crystal; symmetry; method; remark; magnetic moment per atom [μB/atom]
monoclinic Cu3 O5 Zr1; P2/c; r2SCAN; -; 0.0
HoVO4; I41/amd; r2SCAN; 4f moments left out; 0.0
Mn2V2O7; Fdd2; r2SCAN+U; the magnetic order is undecided; 0.9
triclinic C26H26O2N10S14; P-1; r2SCAN+D4; -; 0.0
ScAs3S6; P-1; r2SCAN+rVV10; -; 0.0
monoclinic Ga1 Ge1 N3 Zn1; Cc; r2SCAN; -; 0.0
orthorhombic Ba2 S5 Y2; Cmcm; r2SCAN; -; 0.0
monoclinic Mn1 O1 S3 Sr2; P2_1; r2SCAN; -; 0.0